DFT results

When Mg-doped CuAlO$_{2}$ (10^20 cm⁻³) grown at 1100 °C with an anion share of 0 and a Cu share of 0.5 is calculated with VASP (PBEsol), the supersaturation Δμ is -0.544 eV.